First-principles data

r2SCAN meta-GGA gives Ti2WAl2C4 (P6_3/mmc) a density of 6.50 g/cm³, an energy above competing phases of 107 meV/atom, a cohesive energy of 6.56 eV/atom and a states at Fermi level of 0.12 per eV per atom.
DFT (PBE) predicts that Li3Pt2 (R-3m) has a density of 9.32 g/cm³, an energy above competing phases of 110 meV/atom, a cohesive energy of 3.64 eV/atom and a states at Fermi level of 0.69 per eV per atom.